Calculated properties

Crystal; Space group; Method; Result
MgTi4Se8; R-3m; r2SCAN; "occupation n_3d per Ti atom 2.7; mean energy of the filled titanium 3d states measured from the Fermi level -3.01 eV; occupation n_4p per Se atom 4.7; mean energy of the filled selenium 4p states measured from the Fermi level -3.45 eV"
AgAu3Pd3; P63/m, #176; r2SCAN; "occupation n_4d per Pd atom 9.5; mean energy of the filled palladium 4d states measured from the Fermi level -1.92 eV; occupation n_4d per Ag atom 9.8; mean energy of the filled silver 4d states measured from the Fermi level -4.06 eV; occupation n_5d per Au atom 9.7; mean energy of the filled gold 5d states measured from the Fermi level -3.94 eV"
B2GaNiO6; P-1, #2; r2SCAN+U; "occupation n_2p per B atom 1.0; band center ε_2p − E_VBM of occupied B states -4.94 eV; occupation n_2p per O atom 4.9; band center ε_2p − E_VBM of occupied O states -3.38 eV"
CFeSc2Sn; P4/mmm, #123; r2SCAN; "occupation n_5p per Sn atom 3.3; mean energy of the filled tin 5p states measured from the Fermi level -2.76 eV; occupation n_2p per C atom 3.6; mean energy of the filled carbon 2p states measured from the Fermi level -3.46 eV"
B4BaO12Ti3; C2, #5; r2SCAN+U; "occupation n_5p per Ba atom 5.9; band center ε_5p − E_VBM of occupied Ba states -12.36 eV; occupation n_3d per Ti atom 2.0; band center ε_3d − E_VBM of occupied Ti states -4.24 eV; occupation n_2p per B atom 1.0; band center ε_2p − E_VBM of occupied B states -6.95 eV"
GaO2Pd; R-3m, #166; r2SCAN; "occupation n_4d per Pd atom 8.9; mean energy of the filled palladium 4d states measured from the Fermi level -2.31 eV; occupation n_4s per Ga atom 0.5; mean energy of the filled gallium 4s states measured from the Fermi level -7.70 eV; occupation n_4p per Ga atom 0.7; mean energy of the filled gallium 4p states measured from the Fermi level -5.72 eV"
C4H4ILiO5; P21/c, #14; r2SCAN+rVV10; "occupation n_5p per I atom 4.9; band center ε_5p − E_VBM of occupied I states -1.23 eV"
Ge8Ni5Sc9; Immm, #71; r2SCAN; "occupation n_3d per Sc atom 1.9; mean energy of the filled scandium 3d states measured from the Fermi level -1.89 eV; occupation n_3d per Ni atom 8.9; mean energy of the filled nickel 3d states measured from the Fermi level -2.09 eV; occupation n_4s per Ge atom 1.4; mean energy of the filled germanium 4s states measured from the Fermi level -9.09 eV"
C14H16B2FeO4; C2/m; r2SCAN+rVV10; "occupation n_2p per C atom 2.9; band center ε_2p − E_VBM of occupied C states -5.46 eV; occupation n_2p per O atom 4.6; band center ε_2p − E_VBM of occupied O states -5.07 eV"
AgInZn4; F-43m, #216; r2SCAN; "occupation n_5p per In atom 3.2; mean energy of the filled indium 5p states measured from the Fermi level -3.96 eV"
IrRh2Sc3Sn3; P-62m, #189; r2SCAN; "occupation n_5s per Sn atom 1.4; mean energy of the filled tin 5s states measured from the Fermi level -7.97 eV; occupation n_5p per Sn atom 2.9; mean energy of the filled tin 5p states measured from the Fermi level -3.15 eV"
antiperovskite CSm3Tl; -; r2SCAN; "occupation n_5d per Sm atom 1.9; occupation n_6s per Tl atom 1.4; mean energy of the filled thallium 6s states measured from the Fermi level -6.23 eV; occupation n_6p per Tl atom 2.6; mean energy of the filled thallium 6p states measured from the Fermi level -0.96 eV; occupation n_2p per C atom 3.2"